an adlayer of atomic Cl on Al/Sc-terminated Al3Sc(111) (1.16 nm² cell) was studied in r²SCAN+rVV10//rev-vdW-DF2 (remark: not checked against measurements; the surface itself rearranges), where its mean formation energy per adsorbate (11.2 per nm², against Cl2(g)) equals -2.29 eV.
the gas-phase dissociative ionization e⁻ + MeNHNH2 → NH2NHCH2 + H⁺ + 2 e⁻ (parent molecule: methylhydrazine) was studied in ωB97M-V//ωB97X-D3(BJ), where its thermochemical threshold energy at 0 K equals 17.34 eV.
Within LC-ωPBE-D3(BJ)/SMD//B3LYP-D4 with no outer waters, the aqueous conversion of [As(C2H4NO2)(OH)5]⁻ (octahedral, singlet, ligand bound by 1 amine N) to [AsO2(C2H4NO2)(OH)]⁻ (tetrahedral, singlet, ligand bound by 1 amine N) (balanced by liquid water; ligand, in any protonation state: glycinate) (remark: not checked against measurements) is found to have a standard Gibbs energy change at 25 °C of -7.0 kJ/mol.
the aqueous conversion of [Pb(OH)2(H2O)2] (distorted seesaw, singlet) to [Pb(OH)2(H2O)] (trigonal pyramidal, singlet) (balanced by liquid water) was studied in r²SCAN-D4/SMD//B3LYP-D4 with no outer waters (remark: not checked against measurements), where its standard Gibbs energy change at 25 °C equals -4.4 kJ/mol.
The reaction O-H* + Hf(OtBu)4 → O-Hf(OtBu)3* + tBuOH (Hf(OtBu)4 = tetrakis(tert-butoxo)hafnium) at a full inhibitor layer of (dimethylamino)trimethylsilane (bound by SiMe3(NMe2) + H* → SiC3H9* + C2H7N; 2.8 per nm²), less one molecule per cell, on amorphous SiO2 with 4.1 OH/nm² (in-plane cell area 1.45 nm²) was studied in r²SCAN+rVV10 (remark: not checked against measurements; one patch of a glass that a learned potential made; the slab has a lower form), where its transition-state energy (relative to the separated reactants) equals -0.31 eV, its activation barrier (from the adsorbed state) equals 0.65 eV, its reaction energy (from the separated reactants to the adsorbed products) equals -1.01 eV and its reaction energy (from the separated reactants to the separated products) equals -0.38 eV.
Pinacolborane adsorbed on bare ruthenium(0001) (in-plane cell area 1.01 nm²) was studied in transition-state theory on rev-vdW-DF2//r²SCAN+rVV10 (remark: this method missed its lab check on desorption), where its Arrhenius activation energy of molecular desorption (250 °C) equals 0.42 eV, its log10 of the rate constant of molecular desorption in s⁻¹ (150 °C) equals 10.9, its log10 of the rate constant of molecular desorption in s⁻¹ (250 °C) equals 11.9, its log10 of the rate constant of molecular desorption in s⁻¹ (350 °C) equals 12.5 and its log10 of the rate constant of molecular desorption in s⁻¹ (450 °C) equals 13.0.
The mean line of the regular O atoms inside the amorphous SiO2 in a stack of (001)-oriented monoclinic HfO2 on amorphous SiO2 was studied in PBEsol on HSE06 geometries (remark: one small model of the interface), where its standard deviation over atoms of the initial-state O 1s shift equals 0.17 eV.
Within r2SCAN, interstitial iron diffusion in ordered Hf0.5Zr0.5O2 (Pc) (an ordered alloy, path: the lowest for long-range travel along one line, charge +3) (remark: a change of spin could lower the barrier; a rival form or path lies close; the supercell may bias an open shell's anisotropy; not checked against measurements) is found to have a migration barrier at a hydrostatic volume change of -1.5% of 3.156 eV, a migration barrier at a hydrostatic volume change of +1.5% of 3.264 eV, a migration barrier at -2% biaxial strain in the (001) plane of 3.084 eV, a migration barrier at +2% biaxial strain in the (001) plane of 3.344 eV, a migration barrier at -1% strain under uniaxial stress along [100] of 3.169 eV and a migration barrier at +1% strain under uniaxial stress along [100] of 3.262 eV.
Within r²SCAN-D4//ωB97X-D3(BJ), the homogeneous gas reaction of VOCl3 with CO yielding VCl3 and CO2 by transfer of an oxygen atom (remark: the same calculation in ωB97M-V missed its lab check on activation energies; spin-contaminated; part of the path wasn't followed, so the barrier may be higher) is found to have a transition-state enthalpy at 298 K (relative to the separated reactants, singlet path) of 110.4 kJ/mol.
the gas-phase reaction CoBr2 + NH3 → CoBr(NH2) + HBr was studied in r²SCAN-D4//PBE0-D3(BJ) (remark: not checked against measurements), where its reaction enthalpy at 298 K equals 109.3 kJ/mol.
Within r2SCAN, Al-substituted 4H-SiC (P63mc, dopant concentration 7.6×10²⁰ cm⁻³, 1.56% of Si positions) (ordered neutral h-site dopants, 4 C neighbors, undoped-host lattice (r2SCAN), site sym. 3m, w/o SOC) (remark: not checked against measurements; another form is close in energy, and other methods may prefer it) is found to have a Fermi level below the valence band edge of 0.119 eV and a Fermi level below the conduction band edge of 2.700 eV.
Within rev-vdW-DF2, the decomposition of adsorbed SiHN(C(CH3)(NCH3))(CH3) to adsorbed N,N'-dimethylacetamidinate and adsorbed SiH over Ir(111) (Me-amd: N,N'-dimethylacetamidinate) is found to have a N-Si distance in the transition state (breaking bond) of 2.37 Å, a magnitude of the transition state's imaginary frequency (rigid slab) of 208 cm-1, a net Bader charge on the adsorbate in the transition state of 0.90 e and a zero-point correction to the forward barrier of -0.03 eV.
Within HSE06 on r²SCAN geometries, a Ga atom (bonded to 4 O; 3.42 Å from the defect) at interstitial H (charge -1; as H on metal; nearest metals In at 2.0 Å, In at 2.0 Å, In at 2.3 Å, Zn at 3.0 Å and Zn at 3.0 Å) in amorphous In-Ga-Zn-O (In:Ga:Zn = 4:2:3) (remark: such values missed their lab check; a learned potential made the glass; usually not the lowest form at this charge; includes a lasting rearrangement of the glass) is found to have a quadrupole coupling C_Q of ⁷¹Ga of 21.7 MHz.
Within transition-state theory on r²SCAN+rVV10, the reaction N-H* + Ru(C6H6)(chd) → N-Ru(C6H6)(chd·H)* (Ru(C6H6)(chd) = (benzene)(1,3-cyclohexadiene)ruthenium) on NH2/NH-terminated amorphous Si3N4 (4.3 NH2/nm², 4.3 NH/nm²) (surface cell area 1.16 nm², p = 10 Pa) (remark: this method missed its lab check on sticking probabilities; a lower path may exist; its edge-sharing tetrahedra may be unusually reactive; one patch of a glass that a learned potential made; other bonds change too; the product can fall back, so it assumes a further step that takes 1 s; the slab has a lower form) is found to have a log10 of the net rate per site in s⁻¹, ignoring competing reactions (150 °C) of -16.2, a log10 of the net rate per site in s⁻¹, ignoring competing reactions (250 °C) of -16.0, a log10 of the net rate per site in s⁻¹, ignoring competing reactions (350 °C) of -15.9 and a log10 of the net rate per site in s⁻¹, ignoring competing reactions (450 °C) of -15.8.
The adsorbed product of the step MoO2Cl* → MoO2* + Cl* (earlier: MoO2Cl2 dissociates at its bond to Cl) on clean (111) surface of platinum (adsorbed at a surface density of 0.94 × 10¹⁴ per cm²) was studied in r²SCAN on r²SCAN+rVV10 geometries (remark: the program warned about the relaxation's electronic state; the product may have lower forms), where its work function with the adsorbate equals 6.08 eV.
Within ωB97M(2)//PBE0-D3(BJ), the gas-phase reaction GeH3Et → GeH2 + C2H6 (remark: not checked against measurements) is found to have a reaction enthalpy at 298 K of 135.6 kJ/mol.
hydroxylated m-HfO2(-111) (2.3 nm⁻² terminal OH, 2.3 nm⁻² bridging OH) with 3.1 nm⁻² adsorbed HCl (1.31 nm² slab cell) was studied in r²SCAN+rVV10 (remark: a rebuilt layer, which a real surface needn't reach), where its shift of the vacuum level from the unmodified surface (against the potential deep in the slab) equals 0.57 eV.
Within r²SCAN+rVV10, a rearranged form of bare C54-TiSi2(001), after adsorbing 7.7 H per nm² (1.57 nm² slab cell) (remark: a rebuilt layer, which a real surface needn't reach) is found to have a number of broken back bonds in the cell of 10.
Within harmonic transition-state theory on r²SCAN+rVV10//rev-vdW-DF2, Al(N(CH3)2)3I(ad) → Al(N(CH3)2)3(ad) + I(ad) on Al3Ti(110) (Al-terminated) (remark: the same calculation in rev-vdW-DF2 missed its lab check on barriers) is found to have a log10 of the forward rate constant in s⁻¹ (200 °C) of 6.7, a log10 of the forward rate constant in s⁻¹ (300 °C) of 8.0, a log10 of the forward rate constant in s⁻¹ (400 °C) of 8.8 and a log10 of the backward rate constant in s⁻¹ (300 °C, per site at unit coverages) of 1.9.
gaseous VF⁻ (quartet, anion of: vanadium monofluoride) was studied in ωB97X-D3(BJ), where its zero-point energy equals 0.035 eV and its harmonic wavenumber equals 567 cm-1.
Within r²SCAN-D4//ωB97X-D3(BJ), the gas-phase dissociative ionization e⁻ + HfH(NMe2) → HfH⁺ + NMe2 + 2 e⁻ (remark: not checked against measurements; the spin-orbit correction may lower a closed shell slightly too much) is found to have a thermochemical threshold energy at 0 K of 10.78 eV.
Within rev-vdW-DF2, surface-bound MoBr2 on (001)-oriented, Mo/N-terminated beta-phase Mo2N is found to have a shortest bond from adsorbate Mo to surface Mo of 2.27 Å, a shortest bond from adsorbate Br to surface Mo of 2.66 Å and a longest Mo-Br bond length within the adsorbate of 2.54 Å.
the EI fragmentation Ru(C4H6)(CO) + e⁻ → [CO]⁺ + Ru(C4H6) + 2e⁻ (gas phase) (ligand: butadiene) was studied in PBE0-D3(BJ)//ωB97X-D3(BJ) (remark: not checked against measurements), where its thermochemical threshold energy at 0 K equals 16.41 eV.
Rh(CH2CCH2) adsorbed at the Si-terminated (011) face of MnP-structured RhSi, with axes b < a < c was studied in r²SCAN+rVV10//rev-vdW-DF2 (remark: the same calculation in rev-vdW-DF2 missed its lab check), where its formation energy (against Rh(s), CH4(g) and H2(g)) equals 3.32 eV.